formula & symmetry & case & functional & remark & mean electron effective mass [m_e] \\
\hline
half-Heusler GeHfPt & - & - & GLLB-SC & - & 0.87 \\
CuAu-I Ga$_{0.5}$Al$_{0.5}$As & - & - & DFT (PBEsol) & doubtful & 0.08 \\
delafossite silver aluminum oxide & R-3m, rhombohedral & - & DFT (PBE) & - & 0.47 \\
orthorhombic bromine trifluoride & Cmc2$_1$, orthorhombic & under uniaxial strain of +3% in the [001] direction, other dimensions fixed & r2SCAN+D3(BJ) & - & 1.62 \\
monoclinic NbO$_5$V & Cm, monoclinic & - & LAK & - & 1.50 \\
orthorhombic stannous oxide & Cmc2$_1$, orthorhombic & - & DFT-LDA & - & 0.27 \\
monoclinic Al$_2$Ga$_2$O$_8$Sn & C2/m, monoclinic & +1% strain applied along the [001] axis & revPBE & - & 0.31 \\
α-sodium hydroxide & Cmcm, orthorhombic & -0.5% strain applied along the [100] axis & WC & - & 0.49 \\
monoclinic AlGaO$_3$ & Cm, monoclinic & biaxially strained by +1.6% in the (001) plane, cell otherwise fixed & vdW-DF-C09 & - & 0.29 \\
orthorhombic lead monoxide & Cmce, orthorhombic & - & r2SCAN+rVV10 & doubtful & 0.27 \\
ZrGeO4 & P21/m & - & DFT (PBE) & - & 1.26 \\
monoclinic HfO$_8$SiSn$_2$ & P2/m, monoclinic & - & optB88-vdW & - & 0.29 \\